[r2SCAN+rVV10] otherwise unpassivated InP(110) surface, reaction H* + H* → H2(g) (recombinative desorption) at two bonded surface atoms (In-H and P-H), surface supercell of 1.47 nm² (remark: not checked against measurements): ΔE to the non-interacting products (reaction energy) = 0.28 eV, ΔE(ads. products), pre-desorption reaction energy = 0.18 eV, energy cost of desorbing the gaseous product from the surface = 0.10 eV
[LAK on r2SCAN geometries] amorphous ternary oxide containing gallium and zinc in a mole ratio of 1 to 1, Ga atom (bonded to 4 O; 3.89 Å from the defect) at an O vacancy (charge +2; the missing O was bonded to 2 Ga and 1 Zn; nearest metals Ga at 1.8 Å, Zn at 2.5 Å, Ga at 2.6 Å, Ga at 2.7 Å and Ga at 3.4 Å) (remark: such values missed their lab check; a learned potential made the glass; includes a lasting rearrangement of the glass): ⁷¹Ga quadrupole coupling constant (C_Q) = -19.3 MHz
[HISS] substitutional Hf on the Si site near the Si(001) surface covered with Si4O5N2, 1.7 Å into the amorphous Si4O5N2 from interface 2, at a site bonded to 1 N + 3 O, Fermi level at the VBM of Si, against hcp Hf and Si (remark: one site in one model; a hybrid's energy for a metal is a doubtful reference; not checked against measurements): E_f (q = 0) = -0.04 eV
[DFT-r2SCAN] trigonal Cu2Al3 [P-3m1], freestanding 0.74-nm-diameter nanowire oriented along the [2-1-10] direction, wire stoichiometry Al7Cu5, 12 atoms in the 1D unit cell (remark: this method missed its lab check on elements' work functions; partly reconstructed from the ideal cut; may not be converged in k-points): work function Φ = 4.29 eV
[DFT-r2SCAN] MoP [P-6m2], WC-type structure, in shear on (0001) along [1-100], other stresses relaxed: small-strain shear modulus = 175 GPa
[optB88-vdW//rev-vdW-DF2] HI adsorbate on the RhAl(110) slab with mixed Al–Rh termination and a pre-existing I adlayer of 4.9 atoms/nm², A = 1.01 nm² (remark: the same calculation in rev-vdW-DF2 missed its lab check on clean surfaces; an adsorbed state may be short-lived): E_ads (negative if bound) = -0.36 eV
[HSE06 (relaxed in HSE06) + transition-state theory with r2SCAN prefactors] interstitial H in amorphous In-W oxide (In:W = 14:1), 156-atom sample no. 6 (remark: a learned potential made the glass; the activation energy is too high, to judge by measurements on In-Ga-Zn oxides; the highest saddle's energy is only estimated): log₁₀(D / cm² s⁻¹) in charge state +1 at 100 °C = -20.9, log₁₀(D / cm² s⁻¹) in charge state +1 at 200 °C = -16.8, log₁₀(D / cm² s⁻¹) in charge state +1 at 300 °C = -14.1, log₁₀(D / cm² s⁻¹) in charge state +1 at 400 °C = -12.3
[optB88-vdW on rev-vdW-DF2 geometries] bare Ir(111), ordered monolayer of the phosphonic acid C6H2F5O3P (R-PO(OH)2 → RPO3H* + ½ H2, R = pentafluorophenyl), 3.93 molecules per nm², 2 per cell (remark: not checked against measurements; a thicker slab probably binds a little more strongly): energy of reaction per attached molecule starting from the unfunctionalised substrate and the gas (negative if downhill) = -1.96 eV
[HSE06 ΔSCF on r2SCAN+rVV10 geometries] α-Al2O3 (0001) (hydroxylated, bridging OH: 15.3 nm⁻²), Al atom (bonded to 3 H and N, and to O of the surface) of intact adsorbed AlH3(NEtMe2), adsorbate coverage of 0.73 per nm² (remark: its lab check passed, but had no case like this; its calibration, in a metal, may not carry over): Al 2p3/2 binding energy (referenced to the vacuum level of the adsorbate-free surface, calibrated to one measured line) = 77.31 eV
[r2SCAN molecular dynamics] BN, primary knock-on boron atom, hexagonal BN structure, atom with 3 N neighbours, 192 atoms at 0 K, lattice from r2SCAN+rVV10, recoil direction [0.37 -1 0.63 0.62] (58° from a bond), passing 0.6 Å from the N atom 4.1 Å along the path, one run with a 39.1 eV recoil: excess potential energy over the defect-free crystal at t = 257.9 fs = 22.10 eV
[DFT-HSE06] hexagonal GaN, Mo incorporated on the Ga sublattice, charge +1, spin 1, about C3v symmetry, nucleus: Ga with 4 N at 1.94 to 1.98 Å, 3.27 Å from the atom with the most spin, mean of 3 alike: nuclear quadrupole coupling constant (NQCC) of gallium-69 = 10.6 MHz, nuclear quadrupole coupling asymmetry η = 0.04, spin density integrated over the atom's Voronoi cell = 0.011 electrons, integrated s spin density inside the atomic PAW sphere = 0.003 electrons, site-projected net spin of p character (PAW sphere) = 0.006 electrons, d contribution to the site's PAW-sphere spin magnetisation = 0.002 electrons
[rev-vdW-DF2//r2SCAN+rVV10] fivefold site of ScF3(100), reaction Sc(NH2)* + 2 F* → Sc vacancy + ScF2(NH2)(g) at a top Sc atom (originally bonded to 5 F), cell area 1.62 nm² (remark: not checked against measurements; includes a rearrangement of the surface; the vacancy's form may be peculiar to r2SCAN+rVV10): E_des of the etch product = 5.27 eV